Calculated properties

[PBE] HfSiO₄ (space group F4̄3m, #216), (111) in-plane biaxial strain of +2%: conduction-band effective mass = 0.65 m_e
[LAK] Ge₅Si₃ (space group R3m, #160), +0.75% [0001] uniaxial strain: conduction-band effective mass = 0.18 m_e
[LDA] moschelite (HgI) (space group I4/mmm, #139), at 3 GPa: conduction-band effective mass = 0.15 m_e
[GLLB-SC] ZnMgO₂ (space group R3̄m, #166), (0001) in-plane biaxial strain of -1%: conduction-band effective mass = 0.33 m_e